Computed values

| Compound | Symmetry | Case | Theory | Remark | Result |
|---|---|---|---|---|---|
| hexagonal La6InPb2 | P-62m, no. 189 | - | PBEsol | - | DOS within ~0.4 eV of EF 1.303 states/eV per atom |
| orthorhombic Hf4Zr2C3N3 | Pmm2, no. 25 | - | v2-sregTM | - | DOS within ~0.4 eV of EF 0.245 states/eV per atom |
| ScHfZr6 | P-6m2 | - | r2SCAN | - | DOS within ~0.4 eV of EF 0.853 states/eV per atom |
| tetragonal HfZr2Cu | P4/mmm, no. 123 | - | LDA | - | DOS within ~0.4 eV of EF 0.911 states/eV per atom |
| monoclinic Co3NiP4 | Pm, no. 6 | Au_Co (site 1 of 3), 1 in 12 | HSE06 | - | DOS within ~0.4 eV of EF 0.301 states/eV per atom |
| tetragonal TaV2Ga | P4/mmm, no. 123 | Pb_Ga, 1 in 8 | optPBE-vdW | - | DOS within ~0.4 eV of EF 0.902 states/eV per atom |
| orthorhombic Ni2VS4 | Imma, no. 74 | Pt_Ni (4-fold site), 1 in 8 | PBEsol | - | DOS within ~0.4 eV of EF 0.593 states/eV per atom; spin polarisation near the Fermi level 4.83 %; total spin magnetic moment of the cell 2.19 μ_B; maximum local spin moment 0.753 μ_B |
| monoclinic Sc4AlInSe2 | P2/m, no. 10 | - | r2SCAN | - | DOS within ~0.4 eV of EF 0.430 states/eV per atom; enthalpy of mixing ΔH_mix from the R-3m end members Sc2InSe and Sc2AlSe 6.913 meV per atom |
| trigonal Ba3YHf2O9 | P-3m1, no. 164 | - | HISS+SOC | - | DOS within ~0.4 eV of EF 0.505 states/eV per atom |
| Sc2Ru3Ni | R-3m | Hf substituting for Sc, 1 in 8 | r2SCAN | - | DOS within ~0.4 eV of EF 0.809 states/eV per atom |
| tetragonal FeAlSi | I4mm, no. 107 | Pb_Al, 1 in 9 | r2SCAN | - | DOS within ~0.4 eV of EF 0.160 states/eV per atom; spin polarisation near the Fermi level 93.13 %; total spin magnetic moment of the cell 10 μ_B; maximum local spin moment 1.477 μ_B |
| monoclinic SrIrZnO5 | C2/c, no. 15 | Ga_Zn, 1 in 4 | HSE06 | doubtful: the cell isn't fully relaxed | DOS within ~0.4 eV of EF 0.026 states/eV per atom; spin polarisation near the Fermi level 2.35 %; total spin magnetic moment of the cell 9 μ_B; maximum local spin moment 1.334 μ_B |